[r2SCAN+rVV10] Co1 Pt1 Se4 in No. 10, +1.5% axial strain in the [010] direction (remark: without LO-TO splitting): highest zone-center phonon frequency = 282 cm-1
[r2SCAN meta-GGA] Ni1 Ru1 Sr1 in No. 74 (remark: without LO-TO splitting): highest zone-center phonon frequency = 218 cm-1
[r2SCAN+D3(BJ)-ATM] Au2 Ba1 O4 in No. 88 (remark: without LO-TO splitting): highest zone-center phonon frequency = 628 cm-1
[r2SCAN+D3(BJ)] Bi1 S3 Sb1 in No. 31, at the lattice parameters of BiSbSe₃ (remark: without LO-TO splitting): highest zone-center phonon frequency = 328 cm-1
[GGA-PBEsol] In1 Na2 O4 Y1 in No. 10 (remark: without LO-TO splitting): highest zone-center phonon frequency = 508 cm-1
[GGA-PBEsol] N1 Pt1 V3 in No. 221 (remark: without LO-TO splitting): highest zone-center phonon frequency = 727 cm-1
[GGA-PBEsol] CsNaLi4AsP in Pmm2 (remark: without LO-TO splitting): highest zone-center phonon frequency = 459 cm-1
[r2SCAN meta-GGA] Pb2 Se3 Sn1 in No. 71 (remark: without LO-TO splitting): highest zone-center phonon frequency = 130 cm-1
[r2SCAN meta-GGA] La2 Ni1 P2 in No. 139, under biaxial strain of +1.5% in the (100) plane (remark: without LO-TO splitting): highest zone-center phonon frequency = 396 cm-1
[GGA-PBEsol] Ca2Pd3Au in R-3m (remark: without LO-TO splitting): highest zone-center phonon frequency = 244 cm-1
[GGA-PBEsol] Cd2 Mg3 S2 Te3 in No. 160, under biaxial strain of +2% in the (0001) plane (remark: without LO-TO splitting): highest zone-center phonon frequency = 296 cm-1
[PET-OMat-S (machine-learned potential)] Li2Sr2PAs in P-6m2 (remark: without LO-TO splitting): highest zone-center phonon frequency = 396 cm-1
[r2SCAN meta-GGA] AlB2-type zirconium boride in No. 191, +2.25% [112̄0]/[11̄00] shear strain (remark: without LO-TO splitting): highest zone-center phonon frequency = 801 cm-1
[r2SCAN meta-GGA] Al1 Ta2 Zn1 in No. 38, ε_biax = +3% in the (001) plane, all other strains zero (remark: without LO-TO splitting): highest zone-center phonon frequency = 349 cm-1
[MACE-MPA-0 (machine-learned potential)] Ru1 V4 W1 in No. 123 (remark: without LO-TO splitting): highest zone-center phonon frequency = 331 cm-1
[HSE06 hybrid DFT] Cs2 F5 Mo1 O1 in No. 107 (remark: without LO-TO splitting): highest zone-center phonon frequency = 990 cm-1
[MACE-MPA-0 (machine-learned potential)] germanium diphosphide (GeP₂) in No. 205, P = 8 GPa (remark: without LO-TO splitting): highest zone-center phonon frequency = 495 cm-1
[HSE06 hybrid DFT] Ba2 La1 O6 Ru1 in No. 148, +1% axial strain in the [112̄0] direction (remark: not the ground state; without LO-TO splitting): highest zone-center phonon frequency = 756 cm-1
[HSE06 hybrid DFT] CdCo2P2 in I4/mmm (remark: without LO-TO splitting): highest zone-center phonon frequency = 519 cm-1
[GGA-PBEsol] Ge1 Pt2 Si1 Ti2 in No. 160 (remark: without LO-TO splitting): highest zone-center phonon frequency = 325 cm-1
[MACE-MPA-0 (machine-learned potential)] InAlAsSb in P2221 (remark: without LO-TO splitting): highest zone-center phonon frequency = 300 cm-1
[PET-OMat-S (machine-learned potential)] B1 Pd2 in No. 194 (remark: without LO-TO splitting): highest zone-center phonon frequency = 520 cm-1
[HSE06 hybrid DFT] Li4Se3S in P3m1, +3.6% shear strain between [0001] and [11-20] (remark: without LO-TO splitting): highest zone-center phonon frequency = 376 cm-1
[GGA-PBEsol] Li1 S1 Te1 Y1 in No. 166 (remark: without LO-TO splitting): highest zone-center phonon frequency = 315 cm-1